crystal	system	method	remark	E$_{ads}$ (negative for stable adsorption) [eV]
CO$_2$ on amorphous SiO$_2$ with 4.1 Si-CH$_3$ groups/nm²	coverage 0.69 per nm², intact	ωB97M-V//r²SCAN+rVV10	not checked against measurements; one small patch, and a learned potential made the glass; at best metastable, as a reacted form is lower in r2SCAN+rVV10	-0.34